Within DFT-r2SCAN, KNb2Se4 (space group Pmm2) is found to have a theoretical VBM–CBM gap of 0.00 eV.
Within r²SCAN+rVV10, RbLaO2 (space group R-3m) is found to have a theoretical VBM–CBM gap of 3.79 eV.
trigonal LiSbTeO₆ (space group P312) was studied in DFT-HSE06, where its theoretical VBM–CBM gap equals 3.98 eV.
Within DD-r²SCANH, KCaP (space group P4/nmm) is found to have a theoretical VBM–CBM gap of 3.19 eV.
Within rev-vdW-DF2, Na2CdBr2F2 (space group I4/mmm) is found to have a theoretical VBM–CBM gap of 2.92 eV.
Within DFT-r2SCAN, triclinic CaBa₂NaH₇ (space group P1) is found to have a theoretical VBM–CBM gap of 1.82 eV.
Within G0W0 with spin-orbit coupling, monoclinic BiRbCl₄ (space group P2/c) is found to have a theoretical VBM–CBM gap of 4.95 eV.
monoclinic Cu₂SiSe₃ (space group Cc) was studied in DFT-HSE06, where its theoretical VBM–CBM gap equals 1.45 eV.